First-principles data

crystal, symmetry, case, theory, result
orthorhombic IrSi, -, "(110) slab, 9.8 Å film", GGA-PBEsol, electronic DOS in a window of about ±0.2 eV centered on the Fermi energy 0.398 states/eV per atom
Ba₂Sr₄Te₅S, P-1, -, MACE-MPA-0 (machine-learned potential), transverse elastic wave velocity in the polycrystal 2.142 km s⁻¹; θD from the mean sound velocity 209.7 K
NaZr₂VF₁₁, C2/m, "S dopant on a F site (site 4 of 5), 1 in 22", r2SCAN+rVV10, net spin magnetisation per cell 5 μ_B; largest local magnetic moment (spin contribution) 2.043 μ_B
MgCd₃STe₃, P3m1, "(11-20) slab, 4.5 Å film", LDA, E_vac − E_CBM 3.32 eV
LuAgTe₂, P-42₁m, "(100) slab, 13.7 Å film", HISS, theoretical Eg^dir 1.793 eV
Ti₅Ru₄Al, P4/mmm, "neutral interstitial H, 40-atom cell", r2SCAN+D3(BJ), electronic DOS in a window of about ±0.4 eV centered on the Fermi energy 0.469 states/eV per atom
HfNb₂Si₂, P4/mbm, -, GGA-PBEsol, formation enthalpy -0.81 eV/atom
Ti₄C₂PSe, P-6m2, "(11-20) slab, 8.0 Å film", LDA, workfunction 4.44 eV